When hollandite-type Cr₄RbO₈ is calculated with r2SCAN+U, the interband ε2 (0.5 eV) is 10, the interband ε2 (0.75 eV) is 9.7, the interband ε2 (1 eV) is 13, the interband ε2 (1.25 eV) is 8.4, the interband ε2 (1.5 eV) is 5.7 and the interband ε2 (2 eV) is 0.96.

When YSrBa₂O₄ (P2/m, monoclinic) is calculated with r2SCAN, the mean Bader charge (Ba) is 1.21 e, the mean Bader charge (Sr) is 1.49 e, the mean Bader charge (Y) is 2.12 e and the mean Bader charge (O) is -1.51 e.